r2SCAN meta-GGA gives an oxygen divacancy (V_O–V_O) in ZnO (charge +2, atom: Zn with 2 O at 1.95 to 1.96 Å and 3 Zn at 2.63 to 2.74 Å, 1.5 Å from the defect) (remark: the vacancy's electrons may be shared out unevenly) a net Bader charge on Zn in the ground state of 0.65 e and a Zn Bader charge variation ΔQ with respect to the perfect lattice of -0.62 e.
r2SCAN meta-GGA predicts that a vacancy–hafnium defect pair (V_Zn–Hf_In) in InGaZnO₄ in #10 (ordered Ga/Zn rows, defect charge -1, site: In, nearest neighbors: 6 × O at 2.17–2.23 Å) has an atoms-in-molecules (AIM) charge of one zinc atom 4.4 Å from the defect's center of 1.35 e and an atoms-in-molecules (AIM) charge of one oxygen atom 4.9 Å from the defect's center of -1.31 e.